Computed values

Within HSE06+D3, ScBrI2 (C2/m) (under 1.5 GPa pressure) is found to have a calculated energy band gap of 2.17 eV.
rhombohedral BaTiO3 (R3m) (under 16 GPa pressure) was studied in DFT-PBEsol, where its elastic stiffness c33 equals 440.2 GPa, its elastic stiffness c44 equals 145.4 GPa, its Poisson's ratio (Voigt–Reuss–Hill average) equals 0.256, its longitudinal sound speed in the polycrystalline material equals 8.140 km s⁻¹, its v_t (polycrystal) equals 4.660 km s⁻¹ and its θ_D from elastic constants equals 680.5 K. Experiment gives BaTiO3 (P4mm) at ambient pressure a Poisson's ratio of 0.3 (ceramic, poled, 5.55 g/cm3), a longitudinal speed of sound of 5.5 km/s and a transverse speed of sound of 3.16 km/s (ceramic, poled, 90° cut to poling axis).
Within MACE-MPA-0 (machine-learned potential), ScAgSSe (Cm) ((010) plane strained biaxially by -1%) is found to have a cell volume per atom of 20.9 Å³/atom.
Sr3CaLi2 (P4/mmm) (on the lattice of Sr3CaZn2) was studied in r2SCAN+D4, where its calculated energy band gap equals 0.00 eV.
Within PET-OMAD-S (machine-learned potential), Mg3ZnS2Se2 (C2) is found to have a heat of formation of -1.16 eV/atom.
Within DFT-r2SCAN, Ga2PN (P4/mmm) is found to have a cell volume per atom of 13.3 Å³/atom.
NbV2B6 (P6/mmm) was studied in DFT-HSE06, where its calculated energy band gap equals 0.00 eV.
Within DFT-HSE06, RuAgBi2O6 (R3) is found to have a net spin moment of 0.30 μB per atom.